DFT results

Within LDA, Mn3ReGa4Si4 [I4mm] (remark: doubtful: it includes the strain energy of another functional's geometry) is found to have a formation energy of -0.32 eV/atom.
Sb3Se2 [R-3m] (biaxially strained by -2.4% in the (0001) plane) was studied in GGA-PBEsol (remark: without LO-TO splitting), where its highest zone-center phonon frequency equals 182 cm-1.
Within r²SCAN, Sc3In2AlN6 [P2/m] is found to have a lattice constant a of 5.525 Å, a lattice constant b of 3.166 Å, a lattice constant c of 7.799 Å, a density of 5.789 g/cm³, a mean distance to the nearest neighbour of 2.205 Å and a β of the conventional cell of 90.30 °.
CeSnO4 [P4/mmm] (-1.5% biaxial strain in the (001) plane) was studied in r²SCAN+D3(BJ)-ATM, where its energy relative to the unstrained cell equals 8.153 meV/atom and its mean in-plane stress, positive in tension equals -7.314 GPa.
Within GGA-PBEsol, YLi5F8 [I-4m2] is found to have a volume of 10.0 Å³/atom.
MnGa [Cmcm] (shear strain of +1.2% between the [100] and [010] directions) was studied in r²SCAN+rVV10, where its density of states within about 0.2 eV of the Fermi level equals 0.532 states/eV per atom, its mean Fermi velocity equals 5.195 10⁵ m/s, its spin polarisation near the Fermi level equals -45.99 %, its largest spin moment on one atom equals 3.514 μB, its energy relative to the unstrained cell equals 0.239 meV/atom and its shear stress equals 0.439 GPa.
SrMn2Bi2 [P-3m1] was studied in HSE (remark: not the ground state), where its density of states within about 0.2 eV of the Fermi level equals 0.030 states/eV per atom, its spin polarisation near the Fermi level equals -49.14 %, its shear modulus (Hill average) equals 22.42 GPa, its Young's modulus (Hill average) equals 56.30 GPa, its elastic constant C11 equals 72.28 GPa and its elastic constant C12 equals 26.12 GPa.
Ca2Ge2Te3Se [Pm] was studied in HSE (remark: doubtful: it includes the strain energy of another functional's geometry), where its energy of mixing from CaGeTe2 and CaGeSe2 in the R-3m structure equals 13.27 meV/atom.